First-principles data

* Sn5PbSe2S4 (C2, monoclinic): PET-MAD-S 1.6 (machine-learned potential) (remark: doubtful: the cell and its end members may not have kept one structure) PbSn5Se6–PbSn5S6 mixing energy (C2/m endmembers as reference) 3.875 meV per atom
* Sn5PbSeS5 (P1, triclinic): DFT-PBEsol (remark: doubtful: the cell and its end members may not have kept one structure) PbSn5Se6–PbSn5S6 mixing energy (C2/m endmembers as reference) 3.093 meV per atom